According to DFT-r2SCAN, TiNi$_{9}$Ga$_{2}$ [P4/mmm, no. 123] has a resistivity times mean free path along worst axis of 24.0 ×10⁻¹⁶ Ω m² and a spin polarisation of current of 1 %.